Relaxed structures from a DFT study of an N vacancy near the interface of Si3N4 on the polar faces of GaN

They can include metastable forms and reference structures, such as a clean host or a free molecule. Learned potentials proposed many of the starting structures, and made any amorphous part.

A periodic cell (Ga150H42N291Si100, net moment 1 μB), relaxed in HSE06:
583
Lattice="11.0371 11.4701 0 -11.9201 11.4701 0 -0.2932 -0.2245 23.9293" pbc="T T T"
H -4.242 10.316 0.022
H 7.275 10.297 0.031
N -1.764 12.709 0.445
N 0.028 6.653 0.515
N 9.718 12.711 0.453
N -0.416 18.106 0.54
N -2.316 4.408 0.661
N -2.74 15.881 0.686
N 0.748 3.582 0.829
N 2.166 8.861 0.838
N -0.943 9.649 0.785
N -7.181 11.093 0.778
N 4.303 11.089 0.776
N -4.934 13.443 0.823
N 6.548 13.437 0.815
N -8.094 14.192 0.847
N 3.394 14.189 0.835
N 0.317 15.041 0.833
N -5.794 16.456 0.769
N 5.681 16.456 0.753
N 1.716 20.339 0.844
N -1.387 21.115 0.802
N 3.047 5.767 0.905
N -3.18 7.368 0.918
N -6.22 8.085 0.898
N 5.262 8.075 0.912
N -10.249 11.921 0.889
N 1.243 11.908 0.862
N 2.606 17.254 0.884
N -3.618 18.833 0.935
N -4.066 10.411 1.009
N 7.422 10.405 1.022
Ga 8.294 13.974 1.248
Ga -1.352 7.854 1.339
Ga -2.252 10.981 1.318
Ga 9.233 10.986 1.338
Ga -3.187 13.976 1.255
Ga 0.395 1.71 1.381
Ga -0.551 4.905 1.366
Ga -3.642 5.571 1.443
Ga 4.744 6.258 1.434
Ga 1.776 7.033 1.365
Ga 0.839 10.187 1.395
Ga 6.087 11.742 1.449
Ga -0.041 13.156 1.361
Ga -6.239 14.649 1.417
Ga 5.247 14.648 1.405
Ga -0.972 16.35 1.415
Ga 4.306 17.737 1.414
Ga 1.333 18.508 1.37
Ga -1.789 19.317 1.357
Ga 0.392 21.664 1.407
Ga 2.556 4.079 1.489
Ga -7.567 9.344 1.498
Ga 3.915 9.341 1.498
Ga -5.396 11.747 1.454
Ga -8.548 12.378 1.462
Ga 2.934 12.376 1.453
Ga 2.137 15.558 1.465
Ga -4.079 17.036 1.461
Ga -4.485 8.622 1.559
Ga 6.997 8.618 1.573
N -2.679 2.508 3.267
N -0.571 4.899 3.265
N -1.385 7.872 3.301
N -2.263 10.949 3.298
N 9.227 10.958 3.319
N -0.089 13.217 3.339
N -3.129 13.982 3.274
N -0.956 16.308 3.338
N -1.817 19.325 3.32
N 0.362 1.791 3.375
N 2.521 3.995 3.448
N -3.623 5.563 3.364
N 4.8 6.312 3.406
N 1.689 7.094 3.352
N -7.573 9.369 3.416
N 3.909 9.366 3.416
N 0.814 10.127 3.367
N -5.391 11.67 3.406
N 6.093 11.667 3.403
N -8.444 12.421 3.411
N 3.036 12.42 3.405
N -6.283 14.736 3.377
N 5.212 14.734 3.367
N 2.126 15.473 3.408
N -4.051 17.024 3.383
N 4.367 17.792 3.384
N 1.244 18.568 3.356
N 0.37 21.608 3.378
N -4.482 8.621 3.462
N 7 8.617 3.477
Ga -1.373 1.261 4.016
Ga 0.708 3.604 4.04
Ga -2.287 4.282 3.956
Ga 3.003 5.795 4.001
Ga -0.066 6.627 3.993
Ga -3.133 7.342 4.007
Ga 2.121 8.863 4.023
Ga -0.953 9.659 3.976
Ga -4.025 10.433 4.008
Ga 7.46 10.435 4.016
Ga -10.238 11.942 3.993
Ga 1.242 11.925 3.984
Ga -1.832 12.714 3.993
Ga -4.915 13.471 3.959
Ga 6.574 13.469 3.953
Ga -8.037 14.206 4.039
Ga 3.46 14.206 4.027
Ga 0.359 14.983 3.998
Ga -2.712 15.743 3.984
Ga -5.824 16.5 4.029
Ga 5.654 16.505 4.016
Ga 2.578 17.28 3.979
Ga -0.497 18.076 4.021
Ga -3.571 18.808 4.023
Ga 1.677 20.339 4.028
Ga -1.389 21.125 3.988
Ga -6.253 8.086 4.058
Ga 5.224 8.081 4.066
Ga -7.136 11.159 4.063
Ga 4.346 11.159 4.058
N -2.269 4.272 5.909
N -0.064 6.589 5.94
N -3.135 7.343 5.949
N -0.948 9.645 5.935
N -4.907 13.454 5.933
N 6.583 13.453 5.928
N -2.705 15.746 5.936
N 2.583 17.271 5.946
N -1.386 21.119 5.947
N -1.311 1.265 5.984
N -5.359 5.03 5.958
N 2.984 5.731 5.972
N -6.248 8.09 5.992
N 5.221 8.077 6
N -9.343 8.869 5.976
N 2.136 8.86 5.971
N -4.018 10.411 5.96
N 7.474 10.422 5.968
N -7.123 11.147 6.005
N 4.351 11.153 6.002
N -10.208 11.912 5.964
N 1.252 11.922 5.959
N -1.823 12.692 5.957
N -8.002 14.191 5.986
N 3.468 14.209 5.977
N 0.37 14.979 5.954
N -5.806 16.497 5.97
N -0.507 18.052 5.967
N -3.576 18.813 5.964
Ga -0.444 4.737 6.448
Ga -2.695 2.494 6.582
Ga -3.587 5.553 6.557
Ga 4.764 6.272 6.606
Ga 1.711 7.065 6.59
Ga -1.376 7.872 6.594
Ga -4.472 8.622 6.574
Ga 7.006 8.624 6.58
Ga -7.578 9.362 6.617
Ga 3.897 9.364 6.615
Ga -10.664 10.144 6.628
Ga 0.814 10.143 6.616
Ga -2.258 10.909 6.61
Ga 9.243 10.933 6.619
Ga -5.352 11.674 6.602
Ga 6.127 11.678 6.601
Ga -8.456 12.418 6.633
Ga 3.011 12.431 6.62
Ga -0.056 13.198 6.621
Ga -3.152 13.961 6.587
Ga -6.237 14.709 6.6
Ga 5.243 14.709 6.587
Ga 2.141 15.49 6.597
Ga -0.939 16.257 6.593
Ga -4.036 17.022 6.57
Ga 4.346 17.764 6.598
Ga 1.274 18.549 6.596
Ga -1.816 19.349 6.607
Ga 0.493 1.776 6.682
Ga 2.54 3.916 6.658
N -2.712 2.489 8.534
N -0.452 4.756 8.454
N -3.586 5.557 8.493
N -6.682 6.28 8.545
N 1.725 7.08 8.531
N -1.362 7.891 8.543
N -4.476 8.621 8.519
N 7 8.624 8.523
N -3.155 13.962 8.54
N 5.233 14.702 8.539
N -0.924 16.257 8.545
N -4.037 17.031 8.506
N 1.281 18.551 8.538
N 0.4 1.708 8.648
N 2.597 4.01 8.606
N 4.792 6.282 8.551
N -7.58 9.348 8.556
N 3.896 9.351 8.553
N -10.654 10.14 8.6
N 0.821 10.142 8.587
N -2.258 10.902 8.571
N 9.221 10.905 8.577
N -5.363 11.658 8.565
N 6.112 11.661 8.562
N -8.463 12.425 8.589
N 3.01 12.431 8.575
N -0.047 13.193 8.594
N -6.245 14.699 8.551
N 2.141 15.484 8.556
N -1.807 19.371 8.556
Ga -2.244 4.293 9.093
Ga -0.047 6.573 9.105
Ga -3.137 7.346 9.114
Ga -6.237 8.073 9.141
Ga 5.239 8.076 9.14
Ga -2.71 15.766 9.131
Ga -0.491 18.066 9.142
Ga -3.582 18.821 9.124
Ga -1.39 1.22 9.203
Ga -5.339 5.01 9.152
Ga 3.021 5.8 9.209
Ga -9.338 8.849 9.226
Ga 2.136 8.852 9.217
Ga -4.028 10.389 9.189
Ga 7.448 10.393 9.189
Ga -7.148 11.13 9.184
Ga 4.325 11.136 9.176
Ga -1.827 12.692 9.193
Ga -4.918 13.442 9.193
Ga 6.559 13.446 9.185
Ga -8.005 14.204 9.238
Ga 3.462 14.216 9.212
Ga 0.397 14.98 9.238
Ga -5.788 16.481 9.163
Ga 2.579 17.263 9.199
Ga 0.844 3.503 9.251
Ga -0.926 9.668 9.278
Ga -10.196 11.895 9.307
Ga 1.27 11.906 9.277
Ga -1.368 21.145 9.29
N -2.262 4.333 11.026
N -0.056 6.618 11.034
N -3.129 7.37 11.029
N -3.572 18.841 11.039
N -1.412 1.235 11.142
N -5.327 4.976 11.104
N -6.226 8.036 11.077
N 5.251 8.038 11.078
N -7.19 11.081 11.121
N 4.286 11.085 11.112
N -1.85 12.706 11.134
N -2.716 15.804 11.055
N -5.773 16.447 11.114
N 2.571 17.266 11.146
N -0.496 18.099 11.062
N 0.835 3.523 11.245
N 3.012 5.8 11.153
N -9.328 8.824 11.183
N 2.149 8.826 11.175
N -4.043 10.385 11.16
N 7.434 10.388 11.16
N -4.919 13.424 11.161
N 6.558 13.427 11.153
N -8.013 14.216 11.189
N 3.461 14.221 11.168
N 0.393 14.994 11.235
N -0.919 9.731 11.312
N -10.19 11.886 11.283
N 1.281 11.89 11.257
N -1.361 21.206 11.323
Ga -2.698 2.563 11.689
Ga -0.51 4.86 11.652
Ga -3.593 5.612 11.701
Ga -6.671 6.24 11.705
Ga 4.804 6.244 11.712
Ga -1.381 7.883 11.72
Ga -4.475 8.576 11.703
Ga 7.002 8.58 11.706
Ga 3.934 9.273 11.745
Ga -5.435 11.619 11.721
Ga 6.04 11.623 11.716
Ga -3.138 14.027 11.7
Ga -0.954 16.331 11.654
Ga -4.043 17.087 11.718
Ga -1.825 19.36 11.735
Ga 0.358 1.705 11.85
Ga 1.674 7.045 11.809
Ga -7.541 9.269 11.75
Ga -0.081 13.177 11.843
Ga -6.243 14.681 11.785
Ga 5.231 14.681 11.771
Ga 1.239 18.514 11.819
Ga 2.612 4.048 11.926
Ga -2.344 10.992 11.86
Ga 9.131 10.995 11.869
Ga -8.417 12.421 11.877
Ga 3.053 12.426 11.857
Ga 2.169 15.516 11.921
Ga -10.544 10.094 12.017
Ga 0.933 10.098 12.002
H 0.214 1.516 13.394
H 3.303 12.578 13.441
H -0.221 12.986 13.387
N -2.528 2.947 13.542
H -8.151 12.579 13.462
N -0.678 5.192 13.583
N -3.388 5.764 13.619
N -6.458 6.083 13.602
N 5.021 6.087 13.607
N -1.484 7.806 13.62
N -4.496 8.265 13.592
N 6.983 8.268 13.596
N -5.808 11.474 13.555
N 5.67 11.478 13.551
N -2.969 14.415 13.551
N -1.12 16.662 13.588
N -3.832 17.236 13.633
N -1.925 19.278 13.632
N 1.396 7.127 13.733
N -7.42 8.664 13.743
N 4.058 8.667 13.74
N 0.957 18.594 13.742
N 2.954 4.271 13.804
N 2.508 15.741 13.8
N -2.892 11.465 13.94
N 8.587 11.464 13.94
N -6.339 14.594 13.879
N 5.136 14.592 13.871
H -0.011 4.53 14.006
N -9.91 9.806 13.965
N 1.566 9.809 13.957
H -0.454 15.999 14.011
Si -2.319 4.566 14.073
Si -3.078 7.405 14.143
H -7.211 9.597 14.127
H 4.265 9.601 14.123
H -5.371 14.846 14.104
H 6.105 14.847 14.091
Si -2.761 16.036 14.079
Si -5.983 7.593 14.193
Si 5.496 7.597 14.195
Si -3.52 18.877 14.152
Si -0.221 6.83 14.259
Si -0.662 18.299 14.266
Si -7.365 16.107 14.364
Si 4.111 16.105 14.36
H 0.459 2.651 14.462
Si 2.382 8.331 14.477
H -2.153 10.972 14.489
H 9.325 10.971 14.49
H 0.015 14.121 14.466
Si 1.942 19.799 14.484
Si -4.514 11.178 14.626
Si 6.963 11.178 14.623
Si -6.313 12.799 14.585
Si 5.169 12.803 14.583
Si -3.077 13.182 14.715
Si 8.403 13.184 14.708
N 0.559 3.395 15.156
N 0.116 14.864 15.16
Si 2.18 3.906 15.273
Si -10.577 10.591 15.259
Si 0.9 10.592 15.252
N -4.657 12.841 15.288
N 6.824 12.843 15.285
Si 1.736 15.377 15.272
N -10.392 12.268 15.512
N 1.086 12.269 15.508
N -2.269 4.319 15.739
N -0.801 10.644 15.675
N -2.711 15.789 15.745
N -1.242 22.113 15.68
N 2.927 14.208 15.847
N -1.37 1.833 15.903
N -5.785 7.641 15.904
N 5.693 7.643 15.905
N -3.011 7.849 15.851
N -4.888 10.17 15.928
N 6.59 10.171 15.926
N -7.258 11.931 15.907
N 4.221 11.934 15.902
N -1.813 13.303 15.909
N -8.551 14.207 15.851
N -3.453 19.32 15.858
N -0.392 6.78 16.008
N -0.834 18.25 16.016
N -7.218 16.296 16.095
N 4.258 16.297 16.09
Si -0.86 3.456 16.168
N -8.673 8.036 16.172
N 2.805 8.037 16.167
Si -1.302 14.926 16.174
Si -0.094 0.8 16.282
Si -0.534 12.271 16.28
Si -8.894 12.645 16.283
Si 2.584 12.645 16.278
H -2.431 5.105 16.352
N 1.949 5.25 16.404
Si -4.441 8.582 16.435
Si 7.037 8.584 16.438
H -2.872 16.576 16.358
N 1.505 16.721 16.404
Si -1.674 7.577 16.892
Si -7.1 7.924 16.9
Si 4.376 7.924 16.898
N -10.189 10.021 16.898
N 1.289 10.022 16.891
Si -6.205 10.862 16.919
Si 5.273 10.862 16.916
Si -2.116 19.047 16.899
Si -7.388 14.806 16.988
Si 4.089 14.806 16.984
H -5.51 13.514 17.069
H 5.968 13.516 17.064
Si 3.443 5.389 17.206
Si 0.491 5.746 17.15
Si 3 16.86 17.205
Si 0.049 17.217 17.156
Si -0.362 10.194 17.295
Si -0.804 21.664 17.3
N -7.232 9.572 17.523
N 4.245 9.574 17.519
N -0.411 4.21 17.609
Si -8.965 9.158 17.6
Si 2.512 9.16 17.594
N -0.852 15.68 17.615
N -6.235 13.819 17.722
N 5.242 13.818 17.717
H -4.668 6.049 17.837
H -5.111 17.517 17.846
N -1.178 8.91 17.93
N -9.327 12.822 17.928
N 2.147 12.823 17.923
N -1.619 20.38 17.937
N -0.142 0.311 18.003
N -0.583 11.779 18.002
N -2.078 6.428 18.085
N 4.061 6.696 18.101
N -4.396 8.765 18.15
N -2.521 17.898 18.093
N 3.62 18.165 18.101
N 3.498 3.999 18.206
N 7.083 8.766 18.152
N -5.079 11.587 18.176
N 6.4 11.586 18.173
N 3.055 15.469 18.203
H -9.873 12.082 18.34
H 1.601 12.082 18.334
N 0.602 6.745 18.58
N 0.16 18.215 18.588
H -3.18 13.611 18.678
H 8.295 13.611 18.687
Si -3.549 5.99 18.792
Si -3.991 17.459 18.801
Si -4.113 10.358 18.875
Si 7.366 10.359 18.877
Si -9.244 14.195 18.942
Si 2.232 14.194 18.938
Si -1.417 3.889 19.046
N -1.826 2.207 19.118
N -2.268 13.676 19.118
Si -1.858 15.359 19.052
Si -6.021 12.745 19.155
Si 5.455 12.744 19.15
N -3.124 4.425 19.333
N -9.367 8.843 19.334
N 2.11 8.844 19.327
N -3.565 15.895 19.345
Si -1.112 0.683 19.419
Si -0.911 6.512 19.37
Si -1.554 12.152 19.417
Si -1.353 17.982 19.378
N -2.502 10.671 19.493
N 8.977 10.672 19.496
Si -1.373 9.295 19.63
Si -1.814 20.765 19.636
Si -4.979 8.122 19.714
Si 6.502 8.123 19.717
Si 4.275 6.275 19.822
Si 3.833 17.745 19.821
Si 1.603 7.263 19.927
Si 1.16 18.733 19.937
N 1.304 3.028 19.968
N -6.942 11.401 19.958
N 4.536 11.397 19.952
N 0.863 14.499 19.969
N -0.547 4.977 20.07
N -8.101 13.758 20.123
N 3.379 13.754 20.114
N -0.989 16.446 20.077
N -3.983 6.856 20.242
N -6.496 16.371 20.181
N 4.981 16.369 20.172
N -4.424 18.328 20.249
N 2.563 5.859 20.265
N -1.586 7.772 20.31
N -6.585 7.923 20.268
N 4.895 7.923 20.267
N -4.84 9.75 20.314
N 6.641 9.751 20.316
N 2.121 17.329 20.27
N -2.027 19.243 20.319
Si -4.374 4.045 20.428
N -5.522 13.948 20.368
N 5.955 13.947 20.359
Si -4.812 15.515 20.442
N -9.78 11.788 20.507
N 1.697 11.787 20.503
Si 1.126 4.657 20.607
N -0.027 9.888 20.578
Si -9.759 10.062 20.573
Si 1.718 10.061 20.569
Si 0.685 16.127 20.613
N -0.467 21.359 20.582
Si -6.696 9.739 20.801
Si 4.782 9.737 20.799
Si -8.147 12.199 20.805
Si 3.331 12.195 20.799
Si -7.024 14.831 20.763
Si 4.453 14.829 20.753
N -0.487 0.932 21.139
Si 1.131 1.6 21.053
H -0.385 10.7 21.095
N -0.93 12.404 21.137
Si 0.689 13.069 21.052
H -0.825 22.171 21.098
Si -2.79 7.369 21.462
N 0.694 7.362 21.533
H 0.15 8.222 21.484
Si -3.231 18.841 21.47
N 0.252 18.831 21.548
H -0.293 19.69 21.497
N -8.338 9.888 21.668
N 3.14 9.886 21.664
Si -4.216 10.088 21.912
Si 7.26 10.089 21.915
N -4.124 4.303 22.162
N -3.549 11.745 22.151
N 7.931 11.744 22.159
N -4.561 15.772 22.179
N 0.771 4.831 22.315
N -1.938 6.021 22.347
N -3.282 8.737 22.317
N 8.196 8.738 22.324
N 0.33 16.299 22.322
N -5.948 10.147 22.4
N 5.529 10.145 22.398
N -7.406 15.1 22.42
N 4.07 15.099 22.409
N -2.378 17.495 22.361
Si -1.67 1.255 22.507
N 1.672 2.301 22.539
N -1.36 3.03 22.518
H -4.354 12.289 22.477
H 7.129 12.286 22.497
N -7.851 12.408 22.481
N 3.629 12.405 22.474
Si -2.114 12.727 22.504
N 1.231 13.77 22.537
N -1.802 14.502 22.524
H -5.998 6.117 22.555
H 5.483 6.116 22.568
Si -0.171 6.238 22.627
Si -0.612 17.704 22.643
Si -2.519 4.393 22.822
Si -2.954 15.866 22.84
Si -6.139 16.19 22.946
Si 5.337 16.19 22.931
Si 0.375 3.354 23.036
Si -7.426 10.828 22.957
Si 4.052 10.825 22.954
Si 2.982 13.873 23.043
Si -0.066 14.822 23.041
Si -8.5 13.877 23.053
H 1.928 8.641 23.748
H -1.3 9.413 23.696
H -1.75 20.879 23.712
H -3.525 7.309 23.839
H -6.475 7.915 23.81
H 5.012 7.897 23.824
H 1.477 20.118 23.753
H -3.962 18.769 23.856
